DFT (PBEsol) predicts that a sheet of SnBrI has a mean nearest-neighbor separation of 3.040 Å, a vertical distance between the top and bottom atoms of 3.495 Å, an a-axis lattice constant of 4.367 Å and a mean bond length between the Sn site and its 6 nearest neighbours of 3.070 Å.